First-principles data

## 2L-PtSe2 (antiparallel, AbC AcB → AbC BaC sliding), sites labeled bottom to top, uppercase for anions and lowercase for cations
LDA results
remark: not checked against measurements
monolayer (1L) 2D stiffness C11: 75.3 N/m
monolayer (1L) 2D stiffness C12: 20.8 N/m

## methylated amorphous SiO2 with 2.8 Si-CH3/nm² and 1.4 OH/nm² (model of SiOCH), reaction O-H* + Ru(tmm)(CO)3 → O-Ru(CO)3(tmm·H)* (Ru(tmm)(CO)3 = tricarbonyl(trimethylenemethane)ruthenium) at a full inhibitor layer of bis(dimethylamino)dimethylsilane (bound by SiMe2(NMe2)2 + H* → SiC4H12N* + C2H7N; 0.7 per nm²), slab cell with a surface area of 1.45 nm²
optB88-vdW//r2SCAN+rVV10 results
remark: not checked against measurements; one patch of a glass that a learned potential made; the slab may have a lower form
apparent barrier (transition state vs. separated reactants): 0.98 eV
activation barrier from the adsorbed state: 1.78 eV
ΔETS, inhibited minus uninhibited surface, each at its best site: 0.76 eV
energy change of reaction from isolated reactants to adsorbed products: 0.08 eV

## AlBrCl2 adsorbed on Al-terminated Al3Ta(110)
rev-vdW-DF2 results
remark: this method missed its lab check on binding energies
harmonic-oscillator adsorption free energy at 10 Pa, 200 °C: -1.03 eV
harmonic-oscillator adsorption free energy at 10 Pa, 300 °C: -0.77 eV
harmonic-oscillator adsorption free energy at 10 Pa, 400 °C: -0.51 eV

## bare Mo(110) surface, reaction Mo(NtBu)2(NMe2)2 → Mo(NtBu)(NMe2)2* + NtBu* (Mo(NtBu)2(NMe2)2 = bis(tert-butylimido)bis(dimethylamido)molybdenum) at a full inhibitor layer of bis(dimethylamino)dimethylsilane (bound by SiMe2(NMe2)2 → SiC6H17N2* + ½ H2; 2.0 per nm²), less one molecule per cell,, slab cell with a surface area of 1.54 nm²
r2SCAN+rVV10 results
remark: an unconfirmed saddle; the inhibitors move aside, over an unknown barrier
QTAIM charge of the reacting N atom at the transition state: -1.29 e